Simulation summary

When B2 Ga2 P3 Sb1 [No. 160] is calculated with mTASK, the electron effective mass m* is 0.22 m0.
We ran DFT (r2SCAN) on CdZn3S2Se2 [R3m] and found that its electron effective mass m* is 0.15 m0.
We ran DFT (PBEsol) on indium lanthanum telluride (InLaTe₂) [No. 160] and found that its electron effective mass m* is 0.51 m0.
When strontium lead hafnium oxide (SrPbHf₂O₆) [No. 44] is calculated with DFT (PBEsol), the electron effective mass m* is 0.48 m0.